Within r2SCAN-L, La2MgY (P4mm, no. 99) is found to have a mean density of states in a window of roughly ±0.4 eV centred on E_F of 1.338 states/eV per atom.
An Au_Nb center in A15 triniobium aluminide (1 out of 24) was studied in rev-vdW-DF2, where its mean density of states in a window of roughly ±0.4 eV centred on E_F equals 1.054 states/eV per atom.
A Zn_Al center (site 3 of 3) in Al3Cu4 (R3m, no. 160) (doped with 4.76% zinc) was studied in DFT (r2SCAN), where its mean density of states in a window of roughly ±0.4 eV centred on E_F equals 0.278 states/eV per atom.
Within DFT-PBEsol, Ge5SSe5 (Cm, no. 8) is found to have a mean density of states in a window of roughly ±0.4 eV centred on E_F of 0.395 states/eV per atom and a ΔH_mix relative to Ge5Se6 (C2/m) and Ge5S6 (C2/m) of 1.643 meV per atom.
A neutral Vac_Au center (4-fold site) in Au3Ga4PdY2 (P-4m2, no. 115) (supercell of 30 atoms) was studied in r2SCAN+SOC, where its mean density of states in a window of roughly ±0.4 eV centred on E_F equals 0.413 states/eV per atom.
Within r2SCAN+SOC, a neutral Vac_Mo center (next to 8 Mo) in Mo5Ta2Ti (I4/mmm, no. 139) (supercell of 32 atoms) is found to have a mean density of states in a window of roughly ±0.4 eV centred on E_F of 0.857 states/eV per atom.
Pd substituting for Ti in B11 TiAu (P4/nmm) (1 in 16) was studied in DFT-PBEsol, where its mean density of states in a window of roughly ±0.4 eV centred on E_F equals 0.711 states/eV per atom.
A Pd_Ir center in IrYZn (Cmcm, no. 63) (1 out of 12) was studied in DFT (r2SCAN), where its mean density of states in a window of roughly ±0.4 eV centred on E_F equals 0.455 states/eV per atom.